Within LAK on r2SCAN geometries, an In atom (bonded to 6 O; 3.53 Å from the defect) at an O vacancy with one H 2.6 Å away (charge -1; as H on metal; the missing O was bonded to 2 In and 1 Ga; the metals nearest to the vacant site are In at 1.4 Å, In at 1.9 Å, Ga at 2.2 Å, In at 3.4 Å and In at 3.4 Å) in amorphous In-Ga-O with In:Ga = 2:1 (remark: such values missed their lab check, which had only other elements; a learned potential made the glass; metals trap two of the electrons, and in HSE06 such forms are almost never as stable as charge +1) is found to have a quadrupole coupling C_Q of ¹¹⁵In of -88 MHz.